HSE06 predicts that Ta2Cr2C3 (No. 12) (remark: doubtful: it includes the strain energy of another functional's geometry) has a formation energy of -0.18 eV atom⁻¹. SCAN+rVV10 gives the Pb_In defect (site 6 of 6) in In6P2AsSb3 (No. 25) (substituted fraction x = 1/12) (remark: doubtful: it includes the strain energy of another functional's geometry) a substitutional energy of 1.16 eV. HSE12s predicts that the (001) surface of ScGdO3 (No. 11) (t_film = 12.0 Å) has an EA of 1.64 eV. HSE06 gives the (110) surface of SnIr2Sc3 (No. 123) (t_film = 8.8 Å) a theoretical bandgap energy of 0.00 eV. MS-PBEl gives the Mg_Rh^× defect (14-fold site) in Rh3MgB (No. 38) (supercell size: 30 atoms, reference: pure elements) (remark: doubtful: it includes the strain energy of another functional's geometry) a formation enthalpy of 0.83 eV. optB88-vdW gives a sheet of Pt3Sn2SeS9 (Cm) (1 layer) (remark: doubtful) an IP of 5.90 eV. r2SCAN-L predicts that the Ga_As^× defect (site 3 of 4) in AlGa5N2As4 (No. 156) (supercell size: 48 atoms) has a theoretical energy gap between occupied and unoccupied states of 0.000 eV. HSE12 predicts that Pd5Na10S9O (No. 8) (near configuration) (remark: doubtful: it includes the strain energy of another functional's geometry) has a pair interaction energy E_int (negative values indicate attraction) of -0.357 eV. rVV10 predicts that LiCN4H2O (No. 2) has a volume per atom of 10.1 Å^3/atom. r2SCAN predicts that the V_Pt^× defect in AlCu2Pt (No. 119) (supercell size: 32 atoms) has a density of states within about 0.4 eV of the Fermi energy of 0.332 states/eV per atom. r2SCAN predicts that InAlBa3O6 (No. 63) has a formation energy of -2.77 eV atom⁻¹. r2SCAN gives the H_O defect (site 1 of 3) in SO3 (No. 14) (substituted fraction x = 1/24) (remark: doubtful: it includes the strain energy of another functional's geometry) a substitutional energy of 2.46 eV.